* ordered LaIn$_{0.5}$Ga$_{2}$Al$_{1.5}$ (P$\bar{4}$m2): DFT-r2SCAN reflectivity (450 nm) 63 %, reflectivity (550 nm) 62 %, reflectivity (633 nm) 62 %, reflectivity (650 nm) 62 %
* YPdCu2Ga4 (R-3m): DFT-r2SCAN reflectivity (450 nm) 52 %, reflectivity (550 nm) 53 %, reflectivity (633 nm) 52 %, reflectivity (650 nm) 52 %
* B$_{2}$In$_{5}$Pt$_{6}$ (P$\bar{6}$2m): DFT-r2SCAN reflectivity (450 nm) 53 %, reflectivity (550 nm) 51 %, reflectivity (633 nm) 48 %, reflectivity (650 nm) 48 %
* Mg2Ag7In2 (Imm2): DFT-r2SCAN reflectivity (450 nm) 73 %, reflectivity (550 nm) 76 %, reflectivity (633 nm) 76 %, reflectivity (650 nm) 76 %
* Nb12RuAu3 (Pmmm): DFT-r2SCAN reflectivity (450 nm) 66 %, reflectivity (550 nm) 66 %, reflectivity (633 nm) 67 %, reflectivity (650 nm) 67 %
* Cd$_{3}$F$_{12}$NaRb$_{4}$ (Im$\bar{3}$m): DFT-r2SCAN reflectivity (450 nm) 1 %, reflectivity (550 nm) 4 %, reflectivity (633 nm) 4 %, reflectivity (650 nm) 4 %
* La5RhTe4 (I4/mmm): r²SCAN+rVV10 reflectivity (450 nm) 28 %, reflectivity (550 nm) 22 %, reflectivity (633 nm) 23 %, reflectivity (650 nm) 23 %
* AsInNi$_{5}$ (P4/mmm): DFT-r2SCAN reflectivity (450 nm) 51 %, reflectivity (550 nm) 59 %, reflectivity (633 nm) 64 %, reflectivity (650 nm) 64 %
* Ga$_{8}$Sc$_{2}$Zn (P4/mmm): DFT-r2SCAN reflectivity (450 nm) 70 %, reflectivity (550 nm) 70 %, reflectivity (633 nm) 70 %, reflectivity (650 nm) 70 %
* CuGe$_{3}$La$_{2}$Ni$_{4}$ (P$\bar{4}$m2): DFT-r2SCAN reflectivity (450 nm) 40 %, reflectivity (550 nm) 50 %, reflectivity (633 nm) 57 %, reflectivity (650 nm) 56 %
* IrGe (Pnma): DFT-r2SCAN reflectivity (450 nm) 46 %, reflectivity (550 nm) 44 %, reflectivity (633 nm) 43 %, reflectivity (650 nm) 43 %
* SrAg5Ga7 (Imm2): DFT-r2SCAN reflectivity (450 nm) 69 %, reflectivity (550 nm) 71 %, reflectivity (633 nm) 72 %, reflectivity (650 nm) 73 %